Simulation summary

At the GGA-PBEsol level, the (10-10) face of hexagonal Ca<sub>3</sub>Pt<sub>2</sub>In<sub>3</sub> (space group No. 189) (film thickness 19.1 Å) shows a calculated energy band gap of 0.0 eV. At the r2SCAN+rVV10 level, monoclinic ScCr<sub>5</sub> (space group No. 12) shows a calculated energy band gap of 0.0 eV. At the r²SCAN level, triclinic Hf<sub>2</sub>Nb<sub>7</sub>C<sub>6</sub> (space group No. 1) shows a calculated energy band gap of 0.0 eV. According to HSEsol, La2Zr2BiSb (space group Fmm2) has a calculated energy band gap of 0.0 eV. According to mTASK, orthorhombic Rb<sub>2</sub>ZrSb<sub>2</sub> (space group No. 72) has a calculated energy band gap of 1.2 eV. At the HSEsol level, the (010) face of monoclinic ZrTiN (space group No. 12) (film thickness 4.7 Å) shows a calculated energy band gap of 0.0 eV. At the HSE level, tetragonal K<sub>2</sub>Ba<sub>2</sub>Hg<sub>2</sub>BiSb (space group No. 115) shows a calculated energy band gap of 1.2 eV. According to LDA, the (100) surface of Ag8As (space group I4/mmm) (13.0 Å film) has a calculated energy band gap of 0.0 eV.